DFT results

At the DD-PBE0 on HSE06 geometries level, the silicon vacancy in ZrSiO₄ [#141] (charge -1, spin 1/2, about C1 symmetry, nucleus: O with 1 Si at 1.63 Å and 2 Zr at 2.17 to 2.23 Å, 2.67 Å from the atom with the most spin) (remark: the state is in doubt) shows an isotropic part of the ¹⁷O hyperfine tensor of -6.66 MHz, a uniaxial hyperfine constant b of the oxygen-17 nucleus (A∥ = a + 2b) of -3.21 MHz, an oxygen-17 quadrupole coupling constant (QCC) of -2.58 MHz and a net spin within the atom's Voronoi cell of 0.016 electrons.
At the r2SCAN+rVV10 level, the reaction SiH2(g) + H* → SiH3* (insertion in a surface bond) at a surface Si atom on strained Si(001)-2x1:H (+3.0% in-plane, negative for compression) (2.51 nm² simulation cell) shows a length of the newly formed Si-Si bond in the product of 2.34 angstrom and a Si-H bond length of the newly formed bond in the product of 1.49 angstrom.
According to r2SCAN+rVV10, hydroxylated α-Al₂O₃(0001) (15.3 bridging OH per nm²) with adsorbed GaF₃ (adsorbed as the whole molecule, 0.73 per square nanometre) (remark: not checked against measurements) has an Ead (negative values indicate attraction to the surface) of -2.69 eV.
At the r2SCAN+rVV10//rev-vdW-DF2 level, SiH3 adsorbed on Si-terminated IrSi(011) (axes b < a < c) precovered with 3.2 (Cp) per nm² (periodic surface cell of 1.57 square nanometres) (remark: the same calculation in rev-vdW-DF2 missed its lab check on clean surfaces) shows a formation energy relative to SiH₄(g) and H₂(g) of -1.84 eV.
At the transition-state theory with Eckart tunneling on ωB97M-V//ωB97X-D3(BJ) level, the gas-phase reaction SiCl(CH3)3 + Si(NH2)(OSiH3)3 → Si(CH3)3(NHSi(OSiH3)3) + HCl (second reactant: a molecular model of an amino group on oxide; surface modeled: silicon oxynitride) (remark: not checked against measurements) shows a log10 of the ratio of reaction rate to collision rate at 100 °C in the high-pressure limit of -19.2, a log10 of the ratio of reaction rate to collision rate at 200 °C in the high-pressure limit of -16.9, a log10 of the ratio of reaction rate to collision rate at 300 °C in the high-pressure limit of -15.4 and a log10 of the ratio of reaction rate to collision rate at 400 °C in the high-pressure limit of -14.3.
According to r²SCAN, migration of the titanium vacancy in TiN [#225] (matrix self-diffusion) (remark: not checked against measurements; activation energies built on it missed their lab check) has a migration energy for three-dimensional diffusion of 3.86 eV.
At the optB88-vdW//PBE0-D3(BJ) level, the gas-phase reaction Al(CH3CH(CH3)O)I2 → Al(CH3)I2 + CH3CHO (remark: the same calculation in ωB97M-V missed its lab check on main-group barriers; the saddle lies below the separated products) shows an activation enthalpy at 298 K (one step) of 133.5 kJ mol⁻¹.
According to LC-ωPBE-D3(BJ)/SMD//B3LYP-D4 with no outer waters and a literature proton hydration energy, the aqueous equilibrium [Ce(C3H3O4)(H2O)7]²⁺ + H2O ⇌ [Ce(C3H2O4)(H2O)8]⁺ + H⁺ (ligand, in any protonation state: malonate) (remark: the same calculation in ωB97M-V/SMD missed its lab check; the method's mean absolute error on like measurements is 4.1 log units) has a negative base-10 logarithm of the acid dissociation constant at 25 °C of 5.9.
According to RPBE//rev-vdW-DF2, NH* on Al-terminated RuAl(100) (remark: the same calculation in rev-vdW-DF2 missed its lab check) has a formation energy relative to NH₃(g) and H₂(g) of 0.18 eV.
According to HSE06, wurtzite GaN with Mg on 25% of the cation sites and Mo on 8.33% of the cation sites (stress-free, one quasi-random Ga32Mg12Mo4N48 cell) (remark: not checked against measurements) has a thickness-mode electromechanical coupling coefficient kt² of 2.7 %.
According to harmonic transition-state theory on optB88-vdW//rev-vdW-DF2, the reaction Ru(dmbd)(CO)3* → Ru(CO)3* + dmbd* on Ru(0001) precovered with 7.5 H per nm² (1.59 nm² cell, dmbd: 2,3-dimethylbutadiene) (remark: the same calculation in rev-vdW-DF2 missed its lab check on clean surfaces' barriers; DFT didn't follow the whole path; may be too fast, as any rise to the separated fragments isn't counted) has a log10(sr) at 300 °C, with sr the reactive sticking coefficient without blocking by the layer of 0.0.
At the optB88-vdW//rev-vdW-DF2 level, O adatom layer on RhAl(110) terminated by both Al and Rh atoms (periodic surface cell of 1.01 square nanometres) (remark: not checked against measurements; the surface itself rearranges) shows an E_form per adsorbate (mean, 8.9 nm⁻², O₂(g) reference) of -3.18 eV, an E_form per adsorbate (mean, 9.9 nm⁻², O₂(g) reference) of -3.16 eV and an E_form per adsorbate (mean, 11.9 nm⁻², O₂(g) reference) of -3.00 eV.